Computed values

Pb3MgS3Se (R3m, No. 160), under biaxial strain of +3% in the (0001) plane | HSE06 | calculated Eg (direct): 1.085 eV | median of the energy distribution of optical transitions: 3.762 eV
TlSiP (R3m, No. 160) | HSEsol | calculated Eg (direct): 0.497 eV | directionally averaged hole effective mass (harmonic mean): 0.115 mₑ
TiSnBa2O6 (P4/mmm, No. 123), initial symmetry Pmm2 | HSEsol | calculated Eg (direct): 4.387 eV
BiAu3Na2RbP (R3m, No. 160) | mBEEF | calculated Eg (direct): 0.686 eV
HgCaBaP2 (Cmc21, No. 36) | AM05 | calculated Eg (direct): 0.531 eV
NbSeSH (R3m), -4.5% uniaxial strain along [11-20], other dimensions held | HSE06+D3 | calculated Eg (direct): 3.000 eV | directionally averaged hole effective mass (harmonic mean): 0.654 mₑ | energy relative to the unstrained structure: 26.32 meV per atom | uniaxial stress (tension positive): -12.48 GPa
Y2STeH2 (P-3m1) | HSE06 | calculated Eg (direct): 2.205 eV
RbCsP2O5 (P1, No. 1) | HSE06 | calculated Eg (direct): 5.869 eV